Calculated properties

formula, functional, remark, result
BH2OH* → BH2* + OH* on Mo(110), harmonic transition-state theory on RPBE//rev-vdW-DF2, -, "log10 of the forward rate constant in s⁻¹ (200 °C) 5.6; log10 of the forward rate constant in s⁻¹ (300 °C) 7.0; log10 of the forward rate constant in s⁻¹ (400 °C) 8.0; log10 of the backward rate constant in s⁻¹ (300 °C, per site at unit coverages) 4.4; log10 of the reaction probability per collision from the gas (300 °C) 0.0"
the reaction cyclo[C(CHC)CHCHCHCHCH]* → cyclo[C(CC)CHCHCHCHCH]* + H* on Ru(10-15), harmonic transition-state theory on optB88-vdW//rev-vdW-DF2, the same calculation in rev-vdW-DF2 missed its lab check on barriers, "log10 of the forward rate constant in s⁻¹ (200 °C) 5.1; log10 of the forward rate constant in s⁻¹ (300 °C) 6.6; log10 of the forward rate constant in s⁻¹ (400 °C) 7.6; log10 of the backward rate constant in s⁻¹ (300 °C, per site at unit coverages) 6.4"